Within optB88-vdW//rev-vdW-DF2, the reaction CH2CHC(C)O* → CHCHC(C)O* + H* on Ru(10-15) (remark: not checked against measurements) is found to have a ΔE_rxn (species adsorbed separately) of 0.21 eV.
The reaction [C4H9S]* + InMe3 → Me* + [C4H9S]InMe2 (InMe3 = trimethylindium) at a full inhibitor layer of butanethiol (bound by BuSH → C4H9S* + ½ H2; 5.9 per nm²) on clean Mo(110) (1.54 nm² periodic slab model) was studied in rev-vdW-DF2//r2SCAN+rVV10 (remark: not checked against measurements; other bonds change too), where its reaction energy from the separated reactants to the adsorbed products equals 1.48 eV and its energy of the separated products relative to the separated reactants equals 1.97 eV.
Within r2SCAN+rVV10, the reaction Si-O + HBr → Si-Br + H-O of one molecule with one Si-O bond in amorphous SiO2 (at one 1.62 Å bond picked as typical, with the attacked Si bonded to 4 O, and the leaving O to 2 Si at an angle of 128° to the bond) (remark: this method missed its lab check on reaction energies; a learned potential made the glass) is found to have an energy of the product minus that of the free molecule plus the empty glass of 1.19 eV.
Within RPBE//rev-vdW-DF2, the dissociation step *RhCl(PF₃) → *RhCl + *PF₃ on Cl/Rh(111) with 6.0 Cl atoms per nm² already on the surface (periodic surface cell of 1.01 square nanometres) (remark: this method puts whole depositions too far uphill; the layer rearranges into a higher form than its reference, and a lower one may exist; an adsorbed state may be short-lived) is found to have a ΔE_rxn (species adsorbed separately) of -0.59 eV.
the reaction NH2N* → NH2* + N* on W(110) was studied in rev-vdW-DF2 (remark: not checked against measurements), where its ΔE_rxn (species adsorbed separately) equals -1.97 eV.
The reaction Ge-H* + SiH2Cl2 → Ge-SiH2Cl* + HCl on 2×1 reconstruction of the Si₀.₅Ge₀.₅ (100) surface terminated with one hydrogen per dimerized atom (1.22 nm² periodic slab model) was studied in optB88-vdW//r2SCAN+rVV10 (remark: not checked against measurements; one random arrangement of the alloy), where its reaction energy from the separated reactants to the adsorbed products equals 0.21 eV, its energy of the separated products relative to the separated reactants equals 0.42 eV and its desorption energy E_des of the gas-phase product equals 0.20 eV.
surface decomposition of SiH₂I* to SiHI* + H* on the Si termination of TiSi₂(111) in the C54 phase was studied in r2SCAN+rVV10//rev-vdW-DF2 (remark: not checked against measurements), where its ΔE_rxn (species adsorbed separately) equals -0.24 eV.
The reaction O-H* + Ru(tmm)(CO)3 → O-Ru(CO)3(tmm·H)* (Ru(tmm)(CO)3 = tricarbonyl(trimethylenemethane)ruthenium) at a full inhibitor layer of butanal (bound by butanal + H* → C4H9O*; 3.0 per nm²) on hydroxylated monoclinic ZrO₂ (1̄11) surface with a bridging OH density of 4.5 nm⁻² (1.33 nm² periodic slab model) was studied in ωB97M-V//r2SCAN+rVV10 (remark: not checked against measurements), where its reaction energy from the separated reactants to the adsorbed products equals 0.76 eV.
CH₃C(CH)CH₃(a) → CH₃C(C)CH₃(a) + H(a) on the Ir(111) facet was studied in rev-vdW-DF2 (remark: not checked against measurements), where its ΔE_rxn (species adsorbed separately) equals -0.61 eV.
Within optB88-vdW//rev-vdW-DF2, the reaction CH3O* → HCHO* + H* on Co(0001) (remark: not checked against measurements) is found to have a ΔE_rxn (species adsorbed separately) of 0.48 eV.
H loss from BH₂N(C(CH₃)(NCH₃))(CH₃)* to give BHN(C(CH₃)(NCH₃))(CH₃)* + H* on the Cu(111) facet was studied in RPBE//rev-vdW-DF2 (remark: not checked against measurements), where its ΔE_rxn (species adsorbed separately) equals 0.22 eV.
Within r2SCAN+rVV10//rev-vdW-DF2, the dissociation of adsorbed TiHCl into adsorbed TiCl and H on the N/Ti-terminated TiN(100) surface (remark: this method puts whole depositions too far uphill) is found to have a ΔE_rxn (species adsorbed separately) of 1.23 eV.